Calculations on a substitutional Si impurity at the Ge site in BeHgGeSe4 (space group I-4, no. 82) (1 in 5) with ωB97X yield a computed width of the largest electronic gap close to EF of 5.986 eV and a computed energy gap between occupied and unoccupied states of 5.986 eV.
Calculations on Pd7In3 (space group C2/m, no. 12) with r2SCAN+SOC (remark: doubtful: it includes the strain energy of another functional's geometry) yield a ΔHf of -0.5 eV/atom.